Computed values

| Formula | Space group | Case | Theory | Remark | Result |
|---|---|---|---|---|---|
| Ga₂Al₂PAs₃ | #38 | keeping the Ga₂Al₂PSb₃ lattice | GW (G0W0@HSE06) | - | calculated electronic band gap 1.04 eV |
| Ca₂MgNBi | #123 | - | HSE | doubtful: it includes the strain energy of another functional's geometry | mixing enthalpy with respect to Pm3̄m Ca₃NBi and Pm3̄m Mg₃NBi 0.491 meV atom⁻¹ |
| Mn2Ge | P63/mmc | +1.5% shear strain between [0001] and [11-20] | LDA | - | density of states within about 0.2 eV of the Fermi energy 1.114 states/eV per atom; spin polarization around the Fermi energy -24.16 %; maximum spin magnetic moment on a single atom 2.391 μB |
| CsMg₄PAs₂ | #123 | at p = 1.5 GPa | HSE | - | calculated minimum direct band gap 1.846 eV |